Rh [Fm-3m], cleavage through a sheet of Ir on Rh sites in the (111) plane, 4.0 Ir per nm² or 1 per 4 primitive cells of the plane, neutral cell, cut between atomic planes 2.19 Å apart
functional: PBEsol on rescaled r2SCAN geometries
remark: not checked against measurements
change in the rigid work of separation per Ir atom (from the pure crystal's): 0.14 eV
peak traction (in rigid separation, estimated at r2SCAN's peak opening): 39.1 GPa
relative change in the peak traction (from the pure crystal's, estimated at r2SCAN's peak opening): 3.4 %